{"compound": "monoclinic Co3 Fe2 Mn1 Ni6", "space_group": "P2/m", "system": "molybdenum incorporated on the iron sublattice, 1-in-4 replacement", "method": "MACE-MPA-0 (machine-learned potential)", "substitution energy [eV]": 0.32}
{"compound": "rhombohedral Bi2 Se3", "space_group": "R-3c", "expt.": "Bi2 Se3 (tetradymite, R-3m): band gap = 0.27 eV (298 K)", "method": "DFT-HSE06", "theoretical smallest direct gap [eV]": 1.546}